Calculated properties

## Sr3La in Pm-3m
LDA results
formation energy: 0.18 eV per atom

## Ti₃W₃Al₂ in R32
rev-vdW-DF2 results
remark: doubtful: it includes the strain energy of another functional's geometry
formation energy: -0.12 eV per atom

## ZrTaGe₂ in P4/mmm
r2SCAN results
formation energy: -0.38 eV per atom

## In₂Ni in I4/mcm
PBE results
formation energy: -0.12 eV per atom